Calculations on the (10-10) face of CaHgSn (P63mc, no. 186) (12.5 Å slab) with BEEF-vdW yield a mean density of states in a window of roughly ±0.2 eV centred on E_F of 0.433 states/eV per atom.
With r2SCAN meta-GGA, we obtain for TaV2Ni6Zn3 (Cmmm, no. 65) a formation energy of -0.2 eV atom⁻¹.
Calculations on a slab model of the (100) surface of Sc2PdSi2 (film thickness ~13 Å, plane indexed on the ordered lattice) with r2SCAN meta-GGA yield a calculated E_gap of 0.0 eV.
Calculations on a neutral interstitial B atom in Nb3Pd2 (I4/mmm, no. 139) (simulation box of 25 atoms) with DFT (PBEsol) yield a mean density of states in a window of roughly ±0.4 eV centred on E_F of 0.707 states/eV per atom.
With PET-MAD-S 1.6 (machine-learned potential), we obtain for PdAuSnBi (P3m1, no. 156) a volume of 23 Å³ per atom.
With r2SCAN meta-GGA, we obtain for a neutral Nb interstitial in Hf2Zr2NbS10 (P-3m1, no. 164) (simulation box of 45 atoms) a mean density of states in a window of roughly ±0.4 eV centred on E_F of 0.354 states/eV per atom.
Calculations on a sheet of 2H-CdI2 (P-3m1) (1 layer) with PBE0@PBE yield an EA of 3.2 eV.
With HSE06 hybrid DFT, we obtain for the (10-10) face of YCuPb (P63mc, no. 186) (3.9 Å slab) a mean density of states in a window of roughly ±0.2 eV centred on E_F of 0.439 states/eV per atom.
When undoped CuGaSnSe4 (tetragonal) is measured, the band gap is 1.42 eV. With HSE06 hybrid DFT, we obtain for Ge incorporated on the Ga sublattice in CuGaSnSe4 (I-4, no. 82) (1-in-5 replacement) a calculated widest gap in the density of states around E_F of 1.259 eV and a calculated HOMO-LUMO gap of 0.000 eV.
With r2SCAN+D3(BJ), we obtain for 4H hexagonal silver a mean density of states in a window of roughly ±0.4 eV centred on E_F of 0.262 states/eV per atom.
Calculations on neutral antisite Si on the Ge sublattice (site 6 of 7) in Sn8Ge7Si (P3m1, no. 156) (simulation box of 48 atoms) with DFT (PBEsol) (remark: doubtful) yield a mean density of states in a window of roughly ±0.4 eV centred on E_F of 0.171 states/eV per atom.
With r2SCAN meta-GGA, we obtain for the (11-20) face of Au3Zn (P-6m2, no. 187) (8.7 Å slab) a surface formation energy of 0.9 J m⁻².